Computed values

| Formula | Symmetry | Case | Functional | Remark | Result |
|---|---|---|---|---|---|
| Ta2PdSe6 | #12 | Nb incorporated on the Ta sublattice, 1-in-6 replacement | HSE06+D3(BJ) | - | near-Fermi-level density of states (DOS, window half-width ≈ 0.4 eV) 0.112 states/eV per atom |
| NbAu2 | Cmcm | - | GGA-PBEsol | - | near-Fermi-level density of states (DOS, window half-width ≈ 0.4 eV) 0.634 states/eV per atom |
| Ti5Se4 | I4/m | In substituting for Ti (12-fold site), 1 in 15 | r²SCAN | - | near-Fermi-level density of states (DOS, window half-width ≈ 0.4 eV) 0.670 states/eV per atom |
| Pd6Sn2P | P31m | As substituting for Sn, 1 in 12 | r²SCAN | - | near-Fermi-level density of states (DOS, window half-width ≈ 0.4 eV) 0.277 states/eV per atom |
| NbW2S5Te | #8 | As incorporated on the S sublattice (site 2 of 5), 10% As doping | r2SCAN+D3(BJ) | - | near-Fermi-level density of states (DOS, window half-width ≈ 0.4 eV) 0.444 states/eV per atom |
| GeSi4C2 | #8 | Sn incorporated on the Si sublattice (site 5 of 8), 1-in-24 replacement | HSE06 | - | near-Fermi-level density of states (DOS, window half-width ≈ 0.4 eV) 0.152 states/eV per atom |
| VMo2NbSe8 | #187 | As incorporated on the Se sublattice (site 4 of 4), 1-in-24 replacement | HSE06+D3(BJ) | doubtful: the cells may be in different spin or electronic states, so their differences needn't come from the stated change | near-Fermi-level density of states (DOS, window half-width ≈ 0.4 eV) 0.155 states/eV per atom; electron spin polarization in an energy window around EF 20.44 %; total magnetic moment per cell 5.333 Bohr magnetons |
| CaCu8Zn4 | #12 | In incorporated on the Zn sublattice, 1-in-8 replacement | LDA | - | near-Fermi-level density of states (DOS, window half-width ≈ 0.4 eV) 0.349 states/eV per atom |
| NbW3MoC5 | #156 | neutral missing Mo atom, 40-atom simulation cell | LAK | - | near-Fermi-level density of states (DOS, window half-width ≈ 0.4 eV) 0.275 states/eV per atom |
| HfZr3N4 | #123 | - | GGA-PBEsol | - | near-Fermi-level density of states (DOS, window half-width ≈ 0.4 eV) 0.325 states/eV per atom |
| AlB2-type VB2 | P6/mmm | Te substituting for B, 6.25% Te | HSEsol | - | near-Fermi-level density of states (DOS, window half-width ≈ 0.4 eV) 0.386 states/eV per atom |
| Sc9Ga3O2 | P-3m1 | neutral Ga vacancy (site 2 of 2), 28-atom cell | r²SCAN | - | near-Fermi-level density of states (DOS, window half-width ≈ 0.4 eV) 0.910 states/eV per atom |
| Pt2Sn3 | #194 | Cd incorporated on the Sn sublattice (10-fold site), 16.7% Cd doping | GGA-PBEsol | - | near-Fermi-level density of states (DOS, window half-width ≈ 0.4 eV) 0.315 states/eV per atom |
| WRuNi2 | P4/mmm | Pt substituting for Ru, 1 in 8 | GGA-PBEsol | - | near-Fermi-level density of states (DOS, window half-width ≈ 0.4 eV) 0.806 states/eV per atom |
| Ag3Al4 | #146 | neutral Al-on-Ag antisite, 28-atom simulation cell | r2SCAN+SOC | - | near-Fermi-level density of states (DOS, window half-width ≈ 0.4 eV) 0.323 states/eV per atom |
| Ba4AgP | #10 | - | r2SCAN-L | - | near-Fermi-level density of states (DOS, window half-width ≈ 0.4 eV) 1.025 states/eV per atom |
| Ba2YbReO6 | #225 | neutral missing O atom, 40-atom simulation cell | r²SCAN | doubtful | near-Fermi-level density of states (DOS, window half-width ≈ 0.4 eV) 0.933 states/eV per atom |
| LaAuGa2 | R-3m | In substituting for Ga, 1 in 16 | r²SCAN | - | near-Fermi-level density of states (DOS, window half-width ≈ 0.4 eV) 0.434 states/eV per atom |
| palladium ditelluride | #62 | Br incorporated on the Te sublattice (site 2 of 2), 1-in-16 replacement | GGA-PBEsol | - | near-Fermi-level density of states (DOS, window half-width ≈ 0.4 eV) 0.487 states/eV per atom |
| MgTiCu4 | #123 | - | BLYP | - | near-Fermi-level density of states (DOS, window half-width ≈ 0.4 eV) 0.564 states/eV per atom; electron spin polarization in an energy window around EF 9.92 %; largest local spin magnetic moment μ_spin 0.400 Bohr magnetons |
| ZrTiSe4 | P2/m | Zn substituting for Ti, 1 in 4 | LDA | - | near-Fermi-level density of states (DOS, window half-width ≈ 0.4 eV) 0.358 states/eV per atom |
| LaPdGaN | #129 | - | r2SCAN+SOC | - | near-Fermi-level density of states (DOS, window half-width ≈ 0.4 eV) 0.328 states/eV per atom |
| Ti3VC2P2 | #156 | neutral vanadium-on-Ti antisite (site 3 of 3), 32-atom simulation cell | r²SCAN | - | near-Fermi-level density of states (DOS, window half-width ≈ 0.4 eV) 0.418 states/eV per atom |
| PdCoGe | #189 | neutral missing Ge atom (next to 3 Co, 2 Ge and 6 Pd), 27-atom simulation cell | GGA-PBEsol | not the ground state | near-Fermi-level density of states (DOS, window half-width ≈ 0.4 eV) 1.211 states/eV per atom; electron spin polarization in an energy window around EF -55.79 %; largest local spin magnetic moment μ_spin 1.347 Bohr magnetons |
| ruthenium monoboride | #187 | N incorporated on the B sublattice, 5.56% N doping | BEEF-vdW | - | near-Fermi-level density of states (DOS, window half-width ≈ 0.4 eV) 0.330 states/eV per atom |
| ScNbSi | I4/mmm | neutral Sc-on-Nb antisite, 30-atom cell | rev-vdW-DF2 | - | near-Fermi-level density of states (DOS, window half-width ≈ 0.4 eV) 0.867 states/eV per atom |
| Sc6Al2CO | #225 | Ga incorporated on the Al sublattice, 1-in-8 replacement | r2SCAN+D3(BJ)+SOC | - | near-Fermi-level density of states (DOS, window half-width ≈ 0.4 eV) 0.443 states/eV per atom |
| Ru7Ir3 | #187 | Cu incorporated on the Ru sublattice (site 1 of 4), 14.3% Cu doping | rev-vdW-DF2 | - | near-Fermi-level density of states (DOS, window half-width ≈ 0.4 eV) 0.909 states/eV per atom |
| Ti2GaC MAX phase | #194 | vanadium incorporated on the Ti sublattice, 1-in-16 replacement | MS-PBEl | - | near-Fermi-level density of states (DOS, window half-width ≈ 0.4 eV) 0.358 states/eV per atom |
| Mo3Ir | #223 | - | optB88-vdW | - | near-Fermi-level density of states (DOS, window half-width ≈ 0.4 eV) 1.118 states/eV per atom |
| HfZrAsP | #164 | Ta incorporated on the Hf sublattice, 1-in-8 replacement | optB88-vdW | - | near-Fermi-level density of states (DOS, window half-width ≈ 0.4 eV) 0.284 states/eV per atom |
| nickel monosilicide | #59 | - | r2SCAN+rVV10 | - | near-Fermi-level density of states (DOS, window half-width ≈ 0.4 eV) 0.255 states/eV per atom |